Crystal  Symmetry  Theory  Smallest first-neighbour distance of carbon [Å]  Maximum first-shell C–neighbour separation r_max [Å]
coronene (C₂₄H₁₂)  -  HSE06+D3  1.082  1.418
SnGeSi7C3  Cm  DFT-r2SCAN  1.875  2.098
TaW₃C₂N₂  Cm, no. 8  DFT-r2SCAN  2.181  2.214
C₂H₄Sb₄  P2₁/c, no. 14  r2SCAN+D3(BJ)  2.139  2.288